Computed values

DFT (PBEsol) run on Hf4MoN4 (I4/m) finished: K0 = 261 GPa
SevenNet-0 (machine-learned potential) run on NaIrF6 (R-3m) (remark: without LO-TO splitting) finished: highest Γ-point phonon frequency = 627 cm-1
rev-vdW-DF2 run on Sn₂As₂Se₅ (P-3m1) finished: lowest q = 0 optical phonon frequency ν_opt (minus sign if imaginary) = 20.64 cm-1
SCAN run on SnSi₂O₆ (C222) finished: electron band mass = 0.61 m₀